Compound	Symmetry	Theory	Result
CaTiPd6	P4/mmm	DFT-r2SCAN	elastic modulus c11 177 GPa; elastic modulus c12 128 GPa; elastic modulus c13 113 GPa; elastic modulus c33 182 GPa; elastic modulus c44 68.8 GPa; elastic modulus c66 80.4 GPa
Ca3Mg2Cu	Cmcm	DFT-r2SCAN	resistivity–mean free path product along the worst axis 23.5 ×10⁻¹⁶ Ω m²; spin polarisation of the current 7 %
Ag8Zn2Sn	P2/m	DFT-r2SCAN	mean Ag Bader volume 18.5 Å^3; mean Zn Bader volume 14.3 Å^3; mean Sn Bader volume 21.9 Å^3
Ag1 Mn1 O8 P2	No. 12	r²SCAN+U	cell volume per atom 11.5 Å³ per atom
P1 Pd8 Zn2	No. 123	DFT-r2SCAN	E_f -0.43 eV atom⁻¹
Au6 Ca1 Ga1	No. 123	DFT-r2SCAN	free-carrier plasma frequency 4.90 eV; vF,rms 7.51 ×10⁵ m/s; ρλ 17.5 ×10⁻¹⁶ Ω m²; lowest plasma frequency ωp 3.90 eV; largest principal plasma frequency 5.33 eV; resistivity–mean free path product along the best axis 15.6 ×10⁻¹⁶ Ω m²
Ag2 Ga1 Sr6	No. 69	DFT-r2SCAN	hyperbolic bandwidth 0.00 eV; mean imaginary part of the interband dielectric function from 800 to 2500 nm 30
C1 Sc5 Se5	No. 12	DFT-r2SCAN	interband imaginary permittivity ε″ at 3 eV 8.8; interband imaginary permittivity ε″ at 5 eV 8.1